Computed values

Calculations on the reaction [C2H3O2]* + Hf(NEtMe)4 → NEtMe* + [C2H3O2]Hf(NEtMe)3 (Hf(NEtMe)4 = tetrakis(ethylmethylamido)hafnium) at a full inhibitor layer of acetic acid (bound by AcOH + NH2* → C2H3O2* + NH3; 4.3 per nm²), less one molecule per cell, on amorphous Si3N4 with 4.3 NH2 and 4.3 NH per 100 Å² of surface (surface cell area 1.16 nm², p = 10 Pa) with transition-state theory on optB88-vdW//r2SCAN+rVV10 (remark: not checked against measurements; crowded by its periodic images; from a constrained structure, not a true saddle; its edge-sharing tetrahedra may be unusually reactive; one patch of a glass that a learned potential made; the slab has a lower form; with estimated vibrations) yield a log10 of the net rate per site in s⁻¹ at 150 °C, ignoring competing reactions of -13.9, a log10 of the net rate per site in s⁻¹ at 250 °C, ignoring competing reactions of -12.3 and a log10 of the net rate per site in s⁻¹ at 350 °C, ignoring competing reactions of -11.2. Calculations on the reaction C3H8ClSi* + H2O → SiMe3Cl + OH* at a full inhibitor layer of chlorotrimethylsilane (bound by SiMe3Cl → SiC3H8Cl* + ½ H2; 1.9 per nm²) on bare Ru(0001) (1.57 nm² cell, gas at 10 Pa) with transition-state theory on r2SCAN+rVV10 (remark: this method missed its lab check on layers' densities and losses; a barrierless path may exist; some of the layer's molecules broke further as it was packed; the loss may only thin the layer; the reference surface relaxed to a lower form; the surface rearranged as it relaxed) yield a log10 of the net rate per site in s⁻¹ at 150 °C, ignoring competing reactions of -9.1, a log10 of the net rate per site in s⁻¹ at 250 °C, ignoring competing reactions of -7.2, a log10 of the net rate per site in s⁻¹ at 350 °C, ignoring competing reactions of -5.9 and a log10 of the net rate per site in s⁻¹ at 450 °C, ignoring competing reactions of -4.9. With transition-state theory on rev-vdW-DF2//r2SCAN+rVV10, we obtain for the reaction Hf(MeCp)2Me(OMe) → C14H19HfO* + H* (by C-H scission; Hf(MeCp)2Me(OMe) = methoxo(methyl)bis(methylcyclopentadienyl)hafnium) at a full inhibitor layer of butylphosphonic acid (bound by BuPO3H2 → PC4H10O3* + ½ H2; 5.4 per nm²), less one molecule per cell, on clean W(110) surface (surface cell area 1.48 nm², p = 10 Pa) (remark: not checked against measurements; from a constrained structure, not a true saddle; the final products' energy is unknown; the reference layer relaxed to a lower form; with estimated vibrations) a log10 of the net rate per site in s⁻¹ at 150 °C, ignoring competing reactions of -52.7, a log10 of the net rate per site in s⁻¹ at 250 °C, ignoring competing reactions of -43.4 and a log10 of the net rate per site in s⁻¹ at 350 °C, ignoring competing reactions of -37.1. With transition-state theory on optB88-vdW//r2SCAN+rVV10, we obtain for the reaction [C4H10N]* + HfCp(NMe2)3 → NMe2* + [C4H10N]Hf(C5H5)(NMe2)2 (HfCp(NMe2)3 = (cyclopentadienyl)tris(dimethylamido)hafnium) at a full inhibitor layer of butylamine (bound by BuNH2 + OH* → C4H10N* + H2O; 4.2 per nm²), less one molecule per cell, on amorphous HfO2 with 6.7 OH per nm² (1.19 nm² cell, gas at 10 Pa) (remark: not checked against measurements; from a constrained structure, not a true saddle; in the adsorbed product the ligand only bridges to the surface; one patch of a glass that a learned potential made; the constraint may raise the top; with estimated vibrations) a log10 of the net rate per site in s⁻¹ at 150 °C, ignoring competing reactions of -11.0, a log10 of the net rate per site in s⁻¹ at 250 °C, ignoring competing reactions of -10.2 and a log10 of the net rate per site in s⁻¹ at 350 °C, ignoring competing reactions of -9.7. With transition-state theory on r2SCAN+rVV10, we obtain for the reaction O-H* + Ru(acac)3 → O-Ru(acac)2* + Hacac (Ru(acac)3 = tris(acetylacetonato)ruthenium) at a full inhibitor layer of (dimethylamino)trimethylsilane (bound by SiMe3(NMe2) + H* → SiC3H9* + C2H7N; 2.8 per nm²), less one molecule per cell, on amorphous SiO2 with 4.1 OH/nm² (surface cell area 1.45 nm², p = 10 Pa) (remark: not checked against measurements; crowded by its periodic images; from a constrained structure, not a true saddle; one patch of a glass that a learned potential made; the slab has a lower form; the top may be a constrained point on the way into the layer; with estimated vibrations) a log10 of the net rate per site in s⁻¹ at 150 °C, ignoring competing reactions of -16.8, a log10 of the net rate per site in s⁻¹ at 250 °C, ignoring competing reactions of -14.6 and a log10 of the net rate per site in s⁻¹ at 350 °C, ignoring competing reactions of -13.0. With transition-state theory on r2SCAN+rVV10, we obtain for the reaction [C4H9O3P]H* + HfCl4 → [C4H9O3P]HfCl3* + HCl at a full inhibitor layer of butylphosphonic acid (bound by BuPO3H2 + OH* → PC4H10O3* + H2O; 4.7 per nm²), less one molecule per cell, on amorphous Ta2O5 with 4.7 OH per nm² (1.27 nm² cell, gas at 10 Pa) (remark: not checked against measurements; a chelated product may be lower; from a constrained structure, not a true saddle; one patch of a glass that a learned potential made; the products lie above the transition state; the reference layer relaxed to a lower form; the slab has a lower form; with estimated vibrations) a log10 of the net rate per site in s⁻¹ at 150 °C, ignoring competing reactions of 0.3, a log10 of the net rate per site in s⁻¹ at 250 °C, ignoring competing reactions of 3.2 and a log10 of the net rate per site in s⁻¹ at 350 °C, ignoring competing reactions of 4.0. Calculations on the reaction Hf(OtBu)4 → C16H35HfO4* + H* (by C-H scission; Hf(OtBu)4 = tetrakis(tert-butoxo)hafnium) on clean Cu(111) surface (surface cell area 1.48 nm², p = 10 Pa) with transition-state theory on rev-vdW-DF2//r2SCAN+rVV10 (remark: this method missed its lab check on sticking probabilities; assumes that the H is carried off) yield a log10 of the net rate per site in s⁻¹ at 150 °C, ignoring competing reactions of -9.0, a log10 of the net rate per site in s⁻¹ at 250 °C, ignoring competing reactions of -8.3, a log10 of the net rate per site in s⁻¹ at 350 °C, ignoring competing reactions of -7.8 and a log10 of the net rate per site in s⁻¹ at 450 °C, ignoring competing reactions of -7.5. With transition-state theory on ωB97M-V//r2SCAN+rVV10, we obtain for the reaction Hf(MeCp)2Me(OMe) → Hf(MeCp)2(OMe)* + Me* (Hf(MeCp)2Me(OMe) = methoxo(methyl)bis(methylcyclopentadienyl)hafnium) on amorphous TiO2 with 4.1 OH/nm² (surface cell area 1.46 nm², p = 10 Pa) (remark: r2SCAN+rVV10 missed its lab check on sticking probabilities; a lower path may exist; one patch of a glass that a learned potential made; the product can fall back, so it assumes a further step that takes 1 s; the saddle covers only part of the step; with estimated vibrations) a log10 of the net rate per site in s⁻¹ at 150 °C, ignoring competing reactions of -0.8, a log10 of the net rate per site in s⁻¹ at 250 °C, ignoring competing reactions of -3.1, a log10 of the net rate per site in s⁻¹ at 350 °C, ignoring competing reactions of -5.5 and a log10 of the net rate per site in s⁻¹ at 450 °C, ignoring competing reactions of -7.2. Calculations on the reaction O-H* + Mo(NtBu)2(NMe2)2 → O-Mo(NtBu)(NHtBu)(NMe2)2* (Mo(NtBu)2(NMe2)2 = bis(tert-butylimido)bis(dimethylamido)molybdenum) on hydroxylated m-ZrO2(-111) surface (4.5 bridging OH/nm²) (surface cell area 1.33 nm², p = 10 Pa) with transition-state theory on r2SCAN+rVV10 (remark: this method missed its lab check on sticking probabilities; includes a rearrangement of the surface; the product can fall back, so it assumes a further step that takes 1 s; the product is barely a minimum) yield a log10 of the net rate per site in s⁻¹ at 150 °C, ignoring competing reactions of -4.1, a log10 of the net rate per site in s⁻¹ at 250 °C, ignoring competing reactions of -3.9, a log10 of the net rate per site in s⁻¹ at 350 °C, ignoring competing reactions of -6.5 and a log10 of the net rate per site in s⁻¹ at 450 °C, ignoring competing reactions of -8.5. Calculations on the reaction [C2H3O2]* + WF6 → F* + [C2H3O2]WF5* at a full inhibitor layer of acetic acid (bound by AcOH + OH* → C2H3O2* + H2O; 5.4 per nm²) on amorphous Al2O3 with 7.2 OH/nm² (surface cell area 1.11 nm², p = 10 Pa) with transition-state theory on r2SCAN+rVV10 (remark: not checked against measurements; an unconfirmed saddle; one patch of a glass that a learned potential made; other bonds change too; the product can fall back, so it assumes a further step that takes 1 s; the reference layer relaxed to a lower form; the slab has a lower form; with estimated vibrations) yield a log10 of the net rate per site in s⁻¹ at 250 °C, ignoring competing reactions of -14.5, a log10 of the net rate per site in s⁻¹ at 400 °C, ignoring competing reactions of -14.2 and a log10 of the net rate per site in s⁻¹ at 550 °C, ignoring competing reactions of -14.0. With transition-state theory on rev-vdW-DF2//r2SCAN+rVV10, we obtain for the reaction [C2H5O]* + HfCl4 → Cl* + [C2H5O]HfCl3 at a full inhibitor layer of ethanol (bound by EtOH → C2H5O* + ½ H2; 5.9 per nm²) on bare Mo(110) (1.54 nm² cell, gas at 10 Pa) (remark: not checked against measurements; from a constrained structure, not a true saddle; the separated products may be too high; the top may be a constrained point on the way into the layer; with estimated vibrations) a log10 of the net rate per site in s⁻¹ at 150 °C, ignoring competing reactions of -8.5, a log10 of the net rate per site in s⁻¹ at 250 °C, ignoring competing reactions of -6.9 and a log10 of the net rate per site in s⁻¹ at 350 °C, ignoring competing reactions of -5.8. Calculations on the reaction O-H* + MoCl5 → O-MoCl4* + HCl at a full inhibitor layer of acetylacetone (enol) (bound by Hacac + OH* → C5H7O2* + H2O; 2.8 per nm²), less one molecule per cell, on Cu2O(100) with 5.6 bridging OH per nm² (a model of copper's native oxide) (1.43 nm² cell, gas at 10 Pa) with transition-state theory on optB88-vdW//r2SCAN+rVV10 (remark: not checked against measurements; an unconfirmed saddle; with estimated vibrations) yield a log10 of the net rate per site in s⁻¹ at 250 °C, ignoring competing reactions of 3.9, a log10 of the net rate per site in s⁻¹ at 400 °C, ignoring competing reactions of 4.1 and a log10 of the net rate per site in s⁻¹ at 550 °C, ignoring competing reactions of 4.0. Calculations on the reaction [C4H9S]* + Mo(C6H6)2 → [C4H9S]Mo(C6H6)* + C6H6 at a full inhibitor layer of butanethiol (bound by BuSH → C4H9S* + ½ H2; 5.6 per nm²), less one molecule per cell, on bare TiN(100) (1.78 nm² cell, gas at 10 Pa) with transition-state theory on optB88-vdW//r2SCAN+rVV10 (remark: not checked against measurements; a structure isn't fully relaxed; from a constrained structure, not a true saddle; other bonds change too; the reference layer relaxed to a lower form; with estimated vibrations) yield a log10 of the net rate per site in s⁻¹ at 150 °C, ignoring competing reactions of -33.9, a log10 of the net rate per site in s⁻¹ at 250 °C, ignoring competing reactions of -27.5 and a log10 of the net rate per site in s⁻¹ at 350 °C, ignoring competing reactions of -23.1.